{"compound": "BaCu3", "space_group": "R3m", "method": "r²SCAN", "magnetization M [Bohr magnetons per atom]": 0.00}